{"formula": "Co2AlP", "sg": "P4/mmm", "xc": "DFT (r2SCAN)", "ρ [g/cc]": 5.45, "formation energy with respect to competing phases [meV atom⁻¹]": 226, "cohesive energy [eV per atom]": 4.41, "DOS at E_F [per eV per atom]": 0.39}
{"formula": "orthorhombic RhY3C4", "sg": "Immm, orthorhombic", "xc": "r2SCAN+rVV10", "ρ [g/cc]": 6.27, "cohesive energy [eV per atom]": 6.69, "DOS at E_F [per eV per atom]": 0.424}
{"formula": "orthorhombic CuNb2", "sg": "Fmmm, orthorhombic", "xc": "DFT (r2SCAN)", "ρ [g/cc]": 8.67, "formation energy with respect to competing phases [meV atom⁻¹]": 42, "cohesive energy [eV per atom]": 5.53, "DOS at E_F [per eV per atom]": 0.79}
{"formula": "trigonal Au6PtCo5O12", "sg": "P-31m, trigonal", "xc": "r2SCAN+U", "ρ [g/cc]": 10.46, "formation energy with respect to competing phases [meV atom⁻¹]": 46, "DOS at E_F [per eV per atom]": 0.20}
{"formula": "scheelite-type BaWO4", "sg": "I41/a", "xc": "DFT (r2SCAN)", "ρ [g/cc]": 6.33, "formation energy with respect to competing phases [meV atom⁻¹]": -91, "cohesive energy [eV per atom]": 6.44, "lab value": "density 6.4 g/cm³ (tetragonal)"}
{"formula": "orthorhombic NpCuCsS3", "sg": "Cmcm, orthorhombic", "xc": "DFT (r2SCAN)", "ρ [g/cc]": 5.52, "formation energy with respect to competing phases [meV atom⁻¹]": -123, "cohesive energy [eV per atom]": 4.53}
{"formula": "orthorhombic CdSrTl2F6", "sg": "Pmma, orthorhombic", "xc": "r2SCAN+rVV10", "ρ [g/cc]": 6.92, "formation energy with respect to competing phases [meV atom⁻¹]": 26, "cohesive energy [eV per atom]": 4.08}
{"formula": "orthorhombic Pd2NiSi3", "sg": "Pnma, orthorhombic", "case": "NM calculation", "xc": "DFT (r2SCAN)", "ρ [g/cc]": 7.10, "cohesive energy [eV per atom]": 4.95, "DOS at E_F [per eV per atom]": 0.263}
{"formula": "Co4Ni3Pt8", "sg": "I4/mmm", "xc": "DFT (PBEsol)", "ρ [g/cc]": 16.73, "formation energy with respect to competing phases [meV atom⁻¹]": 0, "DOS at E_F [per eV per atom]": 1.02}
{"formula": "tetragonal Sn7Ti8InF48", "sg": "P4/mmm, tetragonal", "xc": "DFT (r2SCAN)", "ρ [g/cc]": 2.99, "formation energy with respect to competing phases [meV atom⁻¹]": 60, "cohesive energy [eV per atom]": 4.79}
{"formula": "Cs2NaGdHF5", "sg": "I4mm", "xc": "DFT (r2SCAN)", "ρ [g/cc]": 4.75, "formation energy with respect to competing phases [meV atom⁻¹]": 17, "cohesive energy [eV per atom]": 4.34}
{"formula": "cubic SnIr2Nb3O", "sg": "Fd-3m, cubic", "xc": "DFT (r2SCAN)", "ρ [g/cc]": 12.25, "formation energy with respect to competing phases [meV atom⁻¹]": 232, "cohesive energy [eV per atom]": 6.51, "DOS at E_F [per eV per atom]": 0.63}
{"formula": "tetragonal ScMnN", "sg": "P4/nmm, tetragonal", "xc": "DFT (r2SCAN)", "ρ [g/cc]": 5.07, "formation energy with respect to competing phases [meV atom⁻¹]": 43, "cohesive energy [eV per atom]": 5.42, "DOS at E_F [per eV per atom]": 0.25}
{"formula": "tetragonal Sn3Ti4CaO12", "sg": "I4mm, tetragonal", "xc": "DFT (r2SCAN)", "ρ [g/cc]": 4.95, "formation energy with respect to competing phases [meV atom⁻¹]": 62, "cohesive energy [eV per atom]": 5.95}
{"formula": "trigonal CuCdOHCl2", "sg": "P-3m1, trigonal", "xc": "r2SCAN+rVV10", "ρ [g/cc]": 4.39, "formation energy with respect to competing phases [meV atom⁻¹]": 111, "cohesive energy [eV per atom]": 3.22}
{"formula": "rhombohedral Ti2Al18Ga4NiMg2Na2O41", "sg": "R3m, rhombohedral", "xc": "DFT (r2SCAN)", "ρ [g/cc]": 3.96, "formation energy with respect to competing phases [meV atom⁻¹]": 23, "cohesive energy [eV per atom]": 6.03}
{"formula": "monoclinic W24N47H", "sg": "C2, monoclinic", "xc": "r2SCANh", "ρ [g/cc]": 5.84}
{"formula": "rhombohedral Ru3WTi3", "sg": "R-3, rhombohedral", "xc": "DFT (r2SCAN)", "ρ [g/cc]": 10.21, "cohesive energy [eV per atom]": 6.48, "DOS at E_F [per eV per atom]": 0.233}
{"formula": "YbPd2Sn", "sg": "Fm-3m", "xc": "DFT (r2SCAN)", "ρ [g/cc]": 11.07, "formation energy with respect to competing phases [meV atom⁻¹]": 17, "cohesive energy [eV per atom]": 4.17, "DOS at E_F [per eV per atom]": 1.55}
{"formula": "orthorhombic HgTe2O5", "sg": "Pbcn, orthorhombic", "xc": "DFT (r2SCAN)", "ρ [g/cc]": 6.36, "formation energy with respect to competing phases [meV atom⁻¹]": 50, "cohesive energy [eV per atom]": 3.27}
{"formula": "monoclinic ZnHf4C3Te", "sg": "P21/m, monoclinic", "xc": "DFT (r2SCAN)", "ρ [g/cc]": 11.02, "formation energy with respect to competing phases [meV atom⁻¹]": 46, "cohesive energy [eV per atom]": 6.67, "DOS at E_F [per eV per atom]": 0.25}
{"formula": "tetragonal AlTaFe2", "sg": "I4/mmm, tetragonal", "xc": "DFT (r2SCAN)", "ρ [g/cc]": 10.51, "formation energy with respect to competing phases [meV atom⁻¹]": 18, "cohesive energy [eV per atom]": 5.49}
{"formula": "tetragonal SnTiTe", "sg": "P4/nmm, tetragonal", "xc": "DFT (r2SCAN)", "ρ [g/cc]": 7.24, "cohesive energy [eV per atom]": 3.85, "DOS at E_F [per eV per atom]": 0.363}
{"formula": "LiIn3Al2As4Te2", "sg": "P-4m2", "xc": "r2SCAN+rVV10", "ρ [g/cc]": 4.83, "cohesive energy [eV per atom]": 3.40}